At the RPBE//rev-vdW-DF2 level, the reaction CH3CHCH2* → CH3CHCH* + H* on Al-terminated Ni2Al3(10-11) shows a forward activation barrier from the adsorbed reactant of 1.32 eV and a transition-state energy referenced to the vapor-phase reactant of 0.38 eV.
According to r2SCAN+rVV10//rev-vdW-DF2, the reaction Ru(C2H5)(Cp)* → Ru(Cp)* + C2H5* on Ru(10-11) (remark: the same calculation in rev-vdW-DF2 missed its lab check; an adsorbate's ring lies on the surface, and has nearly left its metal; the barrier may be too low, as DFT didn't follow the whole path; the barrier may be far too high, as the path may not begin at the reactant's lowest pose) has a forward activation barrier from the adsorbed reactant of 0.60 eV.
At the optB88-vdW//rev-vdW-DF2 level, the reaction Ru(CO)4* → Ru(CO)3* + CO* on Ru/Si-terminated CsCl-type RuSi(110) precovered with 4.1 I per nm² (lateral cell area: 0.97 nm²) (remark: the same calculation in rev-vdW-DF2 missed its lab check on clean surfaces' barriers; the saddle has no imaginary mode on a rigid slab; the saddle is mainly another motion than the bond's breaking) shows a forward activation barrier from the adsorbed reactant of 0.45 eV and a transition-state energy referenced to the vapor-phase reactant of -1.90 eV.
According to r2SCAN+rVV10//rev-vdW-DF2, CH$_3$CNCH$_3$* → CH$_3$N* + CH$_3$C* on Al-terminated NiAl(100) (remark: the same calculation in rev-vdW-DF2 missed its lab check) has a forward activation barrier from the adsorbed reactant of 0.98 eV.
According to rev-vdW-DF2, the surface reaction Zn(C$_2$H$_5$)$_2$_ads → Zn(C$_2$H$_5$)_ads + C$_2$H$_5$_ads on Mo(110) with a Br precoverage of 5.3 × 10¹⁴ atoms/cm² (lateral cell area: 1.12 nm²) (remark: this method missed its lab check on clean surfaces' barriers; the layer rearranges into a higher form than its reference, and a lower one may exist) has a forward activation barrier from the adsorbed reactant of 0.09 eV, a transition-state energy referenced to the vapor-phase reactant of -1.07 eV and a coverage-induced shift of the transition-state energy from its clean-surface value, both relative to the gas phase of 0.58 eV.
According to RPBE//rev-vdW-DF2, the reaction Ru(CH3)Cl3* → RuCl3* + CH3* on Al/Ru-terminated RuAl(110) has a forward activation barrier from the adsorbed reactant of 0.75 eV.
At the r2SCAN+rVV10//rev-vdW-DF2 level, the reaction Rh(C2H4)2(acac)* → Rh(CH3C(O)CHC(CH2)O)(C2H4)2* + H* on Rh(111) precovered with 11.4 Al per nm² (1.57 nm² cell, acac: acetylacetonate) (remark: the same calculation in rev-vdW-DF2 missed its lab check on clean surfaces' barriers; the surface itself rearranges; it may split as it lands; the layer has a lower arrangement that the search missed; the barrier may be far too high, as the path may not begin at the reactant's lowest pose; the search may have missed a lower arrangement of the layer; the slab's lower magnetic state isn't used) shows a forward activation barrier from the adsorbed reactant of 2.10 eV.
According to r2SCAN+rVV10//rev-vdW-DF2, the reaction Al(N(CH3)2)Cl2* → Al(N(CH3)2)Cl* + Cl* on Al/Cu-terminated η2-CuAl(001) (axes b < c < a) (remark: the same calculation in rev-vdW-DF2 missed its lab check) has a forward activation barrier from the adsorbed reactant of 0.61 eV and a transition-state energy referenced to the vapor-phase reactant of -2.27 eV.